| crystal | space group | method | density of states N(E) averaged over approximately EF ± 0.2 eV [states/eV per atom] |
|---|---|---|---|
| Ti2Ga | P63/mmc | DFT (r2SCAN) | 1.052 |